DFT results

At the r²SCAN level, Mg$_{3}$Pt$_{4}$Ta in P4/mmm shows a width of the energy range where the principal components of Re ε differ in sign of 0.00 eV and a mean imaginary dielectric constant ε₂ due to interband transitions at wavelengths of 800 to 2500 nm of 42.
According to r²SCAN, Sr2RhPd3Sb4 in P-4m2 has a width of the energy range where the principal components of Re ε differ in sign of 0.00 eV and a mean imaginary dielectric constant ε₂ due to interband transitions at wavelengths of 800 to 2500 nm of 32.
At the r²SCAN level, CaRhGe in P21/c shows a width of the energy range where the principal components of Re ε differ in sign of 0.00 eV and a mean imaginary dielectric constant ε₂ due to interband transitions at wavelengths of 800 to 2500 nm of 31.
At the r²SCAN level, Au$_{5}$In$_{3}$ in Cmmm shows a width of the energy range where the principal components of Re ε differ in sign of 0.00 eV and a mean imaginary dielectric constant ε₂ due to interband transitions at wavelengths of 800 to 2500 nm of 41.
At the r²SCAN+rVV10 level, GeLa$_{4}$SbSe$_{2}$ in P2/m shows a width of the energy range where the principal components of Re ε differ in sign of 0.00 eV and a mean imaginary dielectric constant ε₂ due to interband transitions at wavelengths of 800 to 2500 nm of 4.1.
At the r²SCAN level, La$_{2}$MgY$_{2}$ in C2/m shows a width of the energy range where the principal components of Re ε differ in sign of 0.00 eV and a mean imaginary dielectric constant ε₂ due to interband transitions at wavelengths of 800 to 2500 nm of 48.
According to r²SCAN, Ag$_{4}$AlLa$_{2}$Zn$_{3}$ in P$\bar{4}$m2 has a width of the energy range where the principal components of Re ε differ in sign of 0.00 eV and a mean imaginary dielectric constant ε₂ due to interband transitions at wavelengths of 800 to 2500 nm of 44.
At the r²SCAN level, Cu$_{2}$GaPt in P2$_{1}$/m shows a width of the energy range where the principal components of Re ε differ in sign of 0.00 eV and a mean imaginary dielectric constant ε₂ due to interband transitions at wavelengths of 800 to 2500 nm of 41.
At the r²SCAN level, Al$_{3}$RuZr$_{2}$ in R$\bar{3}$m shows a width of the energy range where the principal components of Re ε differ in sign of 0.00 eV and a mean imaginary dielectric constant ε₂ due to interband transitions at wavelengths of 800 to 2500 nm of 45.
At the r²SCAN level, Sc2Ag3Zn4 in P-3m1 shows a width of the energy range where the principal components of Re ε differ in sign of 0.00 eV and a mean imaginary dielectric constant ε₂ due to interband transitions at wavelengths of 800 to 2500 nm of 36.
At the r²SCAN level, Al$_{3}$IrNb$_{12}$ in Pmmm shows a width of the energy range where the principal components of Re ε differ in sign of 0.00 eV and a mean imaginary dielectric constant ε₂ due to interband transitions at wavelengths of 800 to 2500 nm of 61.
At the r²SCAN level, CO$_{2}$Sc$_{3}$ in Immm shows a width of the energy range where the principal components of Re ε differ in sign of 0.00 eV and a mean imaginary dielectric constant ε₂ due to interband transitions at wavelengths of 800 to 2500 nm of 2.1.
According to r²SCAN, C$_{2}$Hf$_{4}$Pd in Cmcm has a width of the energy range where the principal components of Re ε differ in sign of 0.00 eV and a mean imaginary dielectric constant ε₂ due to interband transitions at wavelengths of 800 to 2500 nm of 32.
According to r²SCAN, Sr3Zn9Ga2 in Immm has a width of the energy range where the principal components of Re ε differ in sign of 0.00 eV and a mean imaginary dielectric constant ε₂ due to interband transitions at wavelengths of 800 to 2500 nm of 53.
According to r²SCAN, Au$_{3}$PdY$_{4}$ in Pmm2 has a width of the energy range where the principal components of Re ε differ in sign of 0.00 eV and a mean imaginary dielectric constant ε₂ due to interband transitions at wavelengths of 800 to 2500 nm of 41.
According to r²SCAN, Ag$_{2}$Au$_{3}$Ba$_{8}$ in Cmmm has a width of the energy range where the principal components of Re ε differ in sign of 0.00 eV and a mean imaginary dielectric constant ε₂ due to interband transitions at wavelengths of 800 to 2500 nm of 28.